tetragonal TcMo4SiB2 (I4/mcm, no. 140) by DFT (r2SCAN) -> formation energy per atom -0.40 eV/atom
tetragonal SnPd4ScLuGe (P4/mmm, no. 123) by DFT (r2SCAN) -> average volume per atom 17.2 Å^3/atom
Al2SnTe (I-42d), carriers: holes by PBEsol, with HSE06's band energies -> hole mobility along the highest-mobility axis (full matrix elements) 230 cm²/Vs, hole mobility perpendicular to the c axis in a tetragonal, trigonal or hexagonal crystal 220 cm²/Vs, c-axis hole mobility (tetragonal, trigonal or hexagonal crystal) 230 cm²/Vs, density-of-states-mass-weighted hole mobility 130 cm²/Vs, hole transport relaxation time τh 66 fs, absolute value of the Seebeck coefficient S at p = 10¹⁸ cm⁻³ (p-type, same model) 420 μV K⁻¹
hexagonal BaGaBO3F2 (P6_3/m, no. 176), temperature: 300 by hybrid DFT (HSE06) -> BTE-calculated κ_latt in the direction of easiest heat flow at 300 K (DFT-HSE06) 1.66 W/mK, average lattice thermal conductivity without isotope scattering at 300 K from the Boltzmann transport equation using HSE06 1.62 W/mK, four-phonon scattering fraction for heat-carrying phonons at 300 K (BTE, HSE06) 16.0 %, phonon mean free path at 50% cumulative lattice thermal conductivity at 300 K (BTE, HSE06) 9.1 nm, 300 K lattice thermal conductivity (LTC) along a from the Peierls–Boltzmann equation using HSE06 1.66 W/mK, b-axis lattice thermal conductivity at 300 K (HSE06, phonon BTE) 1.66 W/mK